[HSE06 ΔSCF on r²SCAN+rVV10 geometries] monoclinic HfO₂ (1̄11) surface after fluorination (18.3 × 10¹⁴ F atoms/cm²), surface Hf atom (bonded to 4 F and 4 O; 2.2 Å below the adsorbate-free surface's top heavy atom) beside intact adsorbed acetic acid, at a coverage of 0.76/nm² (remark: its lab check passed, but had no case like this; the surface is metastable, as it has a lower form; its calibration, in a metal, may not carry over; a bond of the surface opens; less sure for a transition metal in a compound): Hf 4f7/2 core-level binding energy (CLBE, from the surface's pre-adsorption vacuum level, aligned to one measured peak) = 24.84 eV